Simulation summary

When tetragonal Hf5Rh3 [No. 123] is calculated with r²SCAN, the Bader partial charge averaged over Hf sites is 1.07 e and the Bader partial charge averaged over Rh sites is -1.62 e.
We ran r²SCAN on monoclinic Ca3Si2As4 [No. 15] and found that its Bader partial charge averaged over Ca sites is 1.46 e, its Bader partial charge averaged over Si sites is 0.99 e and its Bader partial charge averaged over As sites is -1.59 e.